First-principles data

At the r2SCAN+rVV10 level, a neutral O atom on C's site in H-covered 4H-SiC(11-20) (1.07 nm² cell) (remark: this method missed its lab check; the dopant has lost some of that site's bonds) shows a segregation energy from the fifth to the third atomic layer, negative if favorable of -0.15 eV and a segregation energy from the fifth atomic layer to the top atomic layer, with that site's H gone to the gas as ½ H2 (negative if favourable) of -1.48 eV.